isolated neutral Cu–Ru atom pair, lowest-energy state found, with respect to the isolated atoms; scalar-relativistic PBE0 (remark: not checked against measurements); two-body interaction energy at 1.3 Å separation 29.08 eV; two-body interaction energy at 1.4 Å separation 18.11 eV; two-body interaction energy at 1.5 Å separation 11.25 eV; two-body interaction energy at 1.6 Å separation 6.485 eV; two-body interaction energy at 1.8 Å separation 1.344 eV; two-body interaction energy at 2 Å separation -0.734 eV
free pair of neutral magnesium atoms, lowest-energy state found, with respect to the isolated atoms; scalar-relativistic MP2 (remark: not checked against measurements); two-body interaction energy at 2.4 Å separation 1.168 eV; two-body interaction energy at 2.6 Å separation 0.641 eV; two-body interaction energy at 2.8 Å separation 0.331 eV; two-body interaction energy at 3 Å separation 0.153 eV; two-body interaction energy at 3.25 Å separation 0.038 eV
isolated neutral Se–W atom pair, lowest-energy state found, with respect to the isolated atoms; scalar-relativistic Hartree-Fock (remark: not checked against measurements; lacks spin-orbit coupling, which matters here); two-body interaction energy at 1.6 Å separation 14.14 eV; two-body interaction energy at 1.8 Å separation 4.295 eV; two-body interaction energy at 2 Å separation 0.180 eV; two-body interaction energy at 2.2 Å separation -1.213 eV
isolated neutral Hf–Au atom pair, lowest-energy state found, with respect to the isolated atoms; scalar-relativistic Hartree-Fock (remark: not checked against measurements; lacks spin-orbit coupling, which matters here); two-body interaction energy at 1.8 Å separation 8.623 eV; two-body interaction energy at 2 Å separation 2.986 eV; two-body interaction energy at 2.2 Å separation 0.358 eV
an isolated pair of neutral C and Ar atoms, lowest electronic state found, relative to the separate atoms; scalar-relativistic MP2 (remark: not checked against measurements); two-body interaction energy at 0.1 Å separation 8155.2 eV; two-body interaction energy at 0.125 Å separation 5742.2 eV; two-body interaction energy at 0.15 Å separation 4260.0 eV; two-body interaction energy at 0.2 Å separation 2575.2 eV; two-body interaction energy at 0.25 Å separation 1657.1 eV; two-body interaction energy at 0.3 Å separation 1107.3 eV
an isolated pair of neutral Ca and Lu atoms, lowest electronic state found, relative to the separate atoms; scalar-relativistic LDA (remark: not checked against measurements); two-body interaction energy at 1.3 Å separation 38.91 eV; two-body interaction energy at 1.4 Å separation 26.16 eV; two-body interaction energy at 1.5 Å separation 17.65 eV; two-body interaction energy at 1.6 Å separation 11.95 eV; two-body interaction energy at 1.8 Å separation 5.648 eV; two-body interaction energy at 2 Å separation 2.594 eV
an isolated pair of neutral Br and Nb atoms, lowest electronic state found, relative to the separate atoms; scalar-relativistic CCSD(T) (remark: not checked against measurements); two-body interaction energy at 0.9 Å separation 277.0 eV; two-body interaction energy at 1 Å separation 181.1 eV; two-body interaction energy at 1.1 Å separation 119.3 eV; two-body interaction energy at 1.2 Å separation 79.04 eV; two-body interaction energy at 1.3 Å separation 51.42 eV; two-body interaction energy at 1.4 Å separation 32.64 eV
an isolated pair of neutral La and Tl atoms, lowest electronic state found, relative to the separate atoms; scalar-relativistic LDA (remark: not checked against measurements; lacks spin-orbit coupling, which matters here); two-body interaction energy at 2 Å separation 5.777 eV; two-body interaction energy at 2.2 Å separation 1.564 eV; two-body interaction energy at 2.4 Å separation -0.484 eV; two-body interaction energy at 2.6 Å separation -1.453 eV; two-body interaction energy at 2.8 Å separation -1.936 eV
isolated neutral Sb–Au atom pair, lowest-energy state found, with respect to the isolated atoms; scalar-relativistic LDA (remark: not checked against measurements); two-body interaction energy at 0.9 Å separation 514.7 eV; two-body interaction energy at 1 Å separation 325.9 eV; two-body interaction energy at 1.1 Å separation 209.6 eV; two-body interaction energy at 1.2 Å separation 135.4 eV; two-body interaction energy at 1.3 Å separation 86.21 eV; two-body interaction energy at 1.4 Å separation 54.06 eV
free pair of neutral iridium atoms, lowest-energy state found, with respect to the isolated atoms; scalar-relativistic CCSD(T) (remark: not checked against measurements; lacks spin-orbit coupling, which matters here); two-body interaction energy at 1.1 Å separation 187.2 eV; two-body interaction energy at 1.2 Å separation 112.8 eV; two-body interaction energy at 1.3 Å separation 67.13 eV; two-body interaction energy at 1.4 Å separation 39.06 eV; two-body interaction energy at 1.5 Å separation 21.82 eV; two-body interaction energy at 1.6 Å separation 11.29 eV
isolated neutral Ti–Sb atom pair, lowest-energy state found, with respect to the isolated atoms; scalar-relativistic MP2 (remark: not checked against measurements; less sure, as one determinant describes the pair poorly); two-body interaction energy at 0.45 Å separation 2533.3 eV; two-body interaction energy at 1.5 Å separation 21.84 eV; two-body interaction energy at 1.8 Å separation 5.302 eV; two-body interaction energy at 2 Å separation 1.571 eV; two-body interaction energy at 2.2 Å separation -0.129 eV
isolated neutral O–Au atom pair, lowest-energy state found, with respect to the isolated atoms; scalar-relativistic PBE0 (remark: not checked against measurements); two-body interaction energy at 0.5 Å separation 962.4 eV; two-body interaction energy at 0.6 Å separation 524.6 eV; two-body interaction energy at 0.7 Å separation 294.9 eV; two-body interaction energy at 0.8 Å separation 171.5 eV; two-body interaction energy at 0.9 Å separation 101.9 eV; two-body interaction energy at 1 Å separation 60.50 eV
isolated neutral Tc–Ba atom pair, lowest-energy state found, with respect to the isolated atoms; scalar-relativistic r2SCAN (remark: not checked against measurements); two-body interaction energy at 0.35 Å separation 8926.2 eV; two-body interaction energy at 0.4 Å separation 6159.6 eV; two-body interaction energy at 0.45 Å separation 4443.2 eV; two-body interaction energy at 0.5 Å separation 3293.1 eV; two-body interaction energy at 0.6 Å separation 1870.0 eV; two-body interaction energy at 0.7 Å separation 1080.7 eV
isolated neutral Rb–Os atom pair, lowest-energy state found, with respect to the isolated atoms; scalar-relativistic r2SCAN (remark: not checked against measurements); two-body interaction energy at 0.35 Å separation 9544.7 eV; two-body interaction energy at 0.4 Å separation 6562.2 eV; two-body interaction energy at 0.45 Å separation 4624.1 eV; two-body interaction energy at 0.5 Å separation 3285.9 eV; two-body interaction energy at 0.6 Å separation 1729.9 eV; two-body interaction energy at 0.7 Å separation 987.8 eV
isolated neutral Cd–Tl atom pair, lowest-energy state found, with respect to the isolated atoms; scalar-relativistic r2SCAN (remark: not checked against measurements; lacks spin-orbit coupling, which matters here); two-body interaction energy at 2 Å separation 4.694 eV; two-body interaction energy at 2.2 Å separation 1.734 eV; two-body interaction energy at 2.4 Å separation 0.428 eV; two-body interaction energy at 2.6 Å separation -0.123 eV; two-body interaction energy at 2.8 Å separation -0.323 eV
isolated neutral Sc–Lu atom pair, lowest-energy state found, with respect to the isolated atoms; scalar-relativistic LDA (remark: not checked against measurements); two-body interaction energy at 0.7 Å separation 594.2 eV; two-body interaction energy at 0.8 Å separation 349.6 eV; two-body interaction energy at 0.9 Å separation 209.4 eV; two-body interaction energy at 1 Å separation 128.7 eV; two-body interaction energy at 1.1 Å separation 81.31 eV; two-body interaction energy at 1.2 Å separation 51.63 eV
isolated neutral As–Pd atom pair, lowest-energy state found, with respect to the isolated atoms; scalar-relativistic r2SCAN (remark: not checked against measurements); two-body interaction energy at 2.2 Å separation -2.312 eV
an isolated pair of neutral As and Se atoms, lowest electronic state found, relative to the separate atoms; scalar-relativistic Hartree-Fock (remark: not checked against measurements); two-body interaction energy at 1.2 Å separation 54.66 eV; two-body interaction energy at 1.3 Å separation 35.43 eV; two-body interaction energy at 1.4 Å separation 22.36 eV; two-body interaction energy at 1.5 Å separation 13.53 eV; two-body interaction energy at 1.6 Å separation 7.663 eV; two-body interaction energy at 1.8 Å separation 1.514 eV
isolated neutral Zn–Au atom pair, lowest-energy state found, with respect to the isolated atoms; scalar-relativistic LDA (remark: not checked against measurements); two-body interaction energy at 0.8 Å separation 481.3 eV; two-body interaction energy at 0.9 Å separation 293.8 eV; two-body interaction energy at 1 Å separation 183.8 eV; two-body interaction energy at 1.1 Å separation 116.4 eV; two-body interaction energy at 1.2 Å separation 73.39 eV; two-body interaction energy at 1.3 Å separation 45.86 eV
isolated neutral As–Hg atom pair, lowest-energy state found, with respect to the isolated atoms; scalar-relativistic CCSD(T) (remark: not checked against measurements); two-body interaction energy at 1.1 Å separation 140.3 eV; two-body interaction energy at 1.2 Å separation 89.02 eV; two-body interaction energy at 1.3 Å separation 57.10 eV; two-body interaction energy at 1.4 Å separation 36.92 eV; two-body interaction energy at 1.5 Å separation 23.98 eV; two-body interaction energy at 1.6 Å separation 15.58 eV
isolated neutral Sr–Sn atom pair, lowest-energy state found, with respect to the isolated atoms; scalar-relativistic r2SCAN (remark: not checked against measurements); two-body interaction energy at 1.3 Å separation 72.56 eV; two-body interaction energy at 1.4 Å separation 50.20 eV; two-body interaction energy at 1.5 Å separation 34.77 eV; two-body interaction energy at 1.6 Å separation 24.09 eV; two-body interaction energy at 1.8 Å separation 11.54 eV; two-body interaction energy at 2 Å separation 5.464 eV
an isolated pair of neutral Ge and La atoms, lowest electronic state found, relative to the separate atoms; scalar-relativistic LDA (remark: not checked against measurements); two-body interaction energy at 1.3 Å separation 57.55 eV; two-body interaction energy at 1.4 Å separation 37.64 eV; two-body interaction energy at 1.5 Å separation 23.89 eV; two-body interaction energy at 1.6 Å separation 14.53 eV; two-body interaction energy at 1.8 Å separation 3.946 eV; two-body interaction energy at 2 Å separation -0.791 eV
isolated neutral Li–Br atom pair, lowest-energy state found, with respect to the isolated atoms; scalar-relativistic ωB97M-V (remark: not checked against measurements); two-body interaction energy at 0.35 Å separation 638.1 eV; two-body interaction energy at 0.4 Å separation 470.6 eV; two-body interaction energy at 0.45 Å separation 350.9 eV; two-body interaction energy at 0.5 Å separation 262.6 eV; two-body interaction energy at 0.6 Å separation 150.8 eV; two-body interaction energy at 0.7 Å separation 91.26 eV
isolated neutral Tc–Tl atom pair, lowest-energy state found, with respect to the isolated atoms; scalar-relativistic PBE0 (remark: not checked against measurements); two-body interaction energy at 0.4 Å separation 7896.3 eV; two-body interaction energy at 0.45 Å separation 5506.6 eV; two-body interaction energy at 0.5 Å separation 3943.5 eV; two-body interaction energy at 0.6 Å separation 2174.3 eV; two-body interaction energy at 0.7 Å separation 1263.6 eV; two-body interaction energy at 0.8 Å separation 746.7 eV
an isolated pair of neutral Na and Co atoms, lowest electronic state found, relative to the separate atoms; scalar-relativistic PBE0 (remark: not checked against measurements); two-body interaction energy at 1.6 Å separation 3.236 eV; two-body interaction energy at 1.8 Å separation 1.095 eV; two-body interaction energy at 2 Å separation -0.017 eV; two-body interaction energy at 2.2 Å separation -0.602 eV
isolated neutral Li–W atom pair, lowest-energy state found, with respect to the isolated atoms; scalar-relativistic LDA (remark: not checked against measurements; lacks spin-orbit coupling, which matters here); two-body interaction energy at 2.2 Å separation -1.642 eV
an isolated pair of neutral Li and Sb atoms, lowest electronic state found, relative to the separate atoms; scalar-relativistic PBE0 (remark: not checked against measurements); two-body interaction energy at 1.4 Å separation 8.117 eV; two-body interaction energy at 1.5 Å separation 5.871 eV; two-body interaction energy at 1.6 Å separation 3.992 eV; two-body interaction energy at 1.8 Å separation 1.383 eV; two-body interaction energy at 2 Å separation -0.134 eV; two-body interaction energy at 2.2 Å separation -1.054 eV
isolated neutral In–Xe atom pair, lowest-energy state found, with respect to the isolated atoms; scalar-relativistic Hartree-Fock (remark: not checked against measurements); two-body interaction energy at 2.4 Å separation 3.025 eV; two-body interaction energy at 2.6 Å separation 1.755 eV; two-body interaction energy at 2.8 Å separation 1.034 eV; two-body interaction energy at 3 Å separation 0.614 eV; two-body interaction energy at 3.25 Å separation 0.321 eV; two-body interaction energy at 3.5 Å separation 0.167 eV
isolated neutral O–S atom pair, lowest-energy state found, with respect to the isolated atoms; scalar-relativistic ωB97M-V (remark: not checked against measurements); two-body interaction energy at 0.1 Å separation 9596.5 eV; two-body interaction energy at 0.125 Å separation 6742.7 eV; two-body interaction energy at 0.15 Å separation 4988.5 eV; two-body interaction energy at 0.2 Å separation 2990.4 eV; two-body interaction energy at 0.25 Å separation 1903.8 eV; two-body interaction energy at 0.3 Å separation 1259.8 eV
isolated neutral C–N atom pair, lowest-energy state found, with respect to the isolated atoms; scalar-relativistic MP2 (remark: not checked against measurements); two-body interaction energy at 0.6 Å separation 67.76 eV; two-body interaction energy at 0.7 Å separation 30.32 eV; two-body interaction energy at 0.8 Å separation 9.950 eV; two-body interaction energy at 0.9 Å separation -0.559 eV; two-body interaction energy at 1 Å separation -5.504 eV
an isolated pair of neutral Sb and Cs atoms, lowest electronic state found, relative to the separate atoms; scalar-relativistic LDA (remark: not checked against measurements); two-body interaction energy at 2.4 Å separation 0.569 eV; two-body interaction energy at 2.6 Å separation -0.277 eV; two-body interaction energy at 2.8 Å separation -0.912 eV; two-body interaction energy at 3 Å separation -1.279 eV
isolated neutral As–Sn atom pair, lowest-energy state found, with respect to the isolated atoms; scalar-relativistic Hartree-Fock (remark: not checked against measurements); two-body interaction energy at 0.3 Å separation 9955.0 eV; two-body interaction energy at 0.35 Å separation 6723.4 eV; two-body interaction energy at 0.4 Å separation 4761.4 eV; two-body interaction energy at 0.45 Å separation 3359.0 eV; two-body interaction energy at 0.5 Å separation 2405.6 eV; two-body interaction energy at 0.6 Å separation 1342.4 eV